DFT results

formula  space group  case  method  remark  result
tetragonal Co<sub>3</sub>Al<sub>2</sub>Si  P4/mmm  -  HSE06  -  electronic DOS in a window of about ±0.2 eV centered on the Fermi energy 0.237 states/eV per atom; spin polarization P close to the Fermi level 19.51 %; largest single-site spin moment (m<sub>max</sub>) 0.868 μB
B7N4P3  Cm  sheet, 2 layers  HISS  -  calculated smallest valence-to-conduction band gap at the same k-point 2.208 eV
monoclinic LaPt<sub>2</sub>Zn<sub>2</sub>  P2/m  -  PBEsol  -  electronic DOS in a window of about ±0.4 eV centered on the Fermi energy 0.475 states/eV per atom
orthorhombic Bi<sub>2</sub>Sb<sub>2</sub>S<sub>3</sub>Se<sub>3</sub>  Pmc2<sub>1</sub>  -  HSE06+D3(BJ)  doubtful: it includes the strain energy of another functional's geometry  E<sub>f</sub> -0.38 eV per atom
RbK3Au2P2  Pm  neutral Au-on-Rb antisite, 32-atom cell  PBEsol  -  calculated width of the largest electronic gap close to E<sub>F</sub> 0.904 eV; calculated highest occupied to lowest unoccupied eigenvalue gap 0.904 eV
hexagonal MnCoGe(10-10)  P6<sub>3</sub>/mmc  7.0 Å film  r2SCAN  -  electronic DOS in a window of about ±0.2 eV centered on the Fermi energy 0.642 states/eV per atom; spin polarization P close to the Fermi level -16.77 %; largest single-site spin moment (m<sub>max</sub>) 3.679 μB
δ-LiAlO<sub>2</sub>(110)  -  5.5 Å film  HSE06  -  calculated bandgap energy 5.39 eV
monoclinic Sr<sub>2</sub>ZnPBi  P2<sub>1</sub>/m  -  PBEsol  doubtful: the gap is so narrow that the bands may be inverted  hole effective mass m<sub>h</sub>* harmonically averaged over directions 0.065 m₀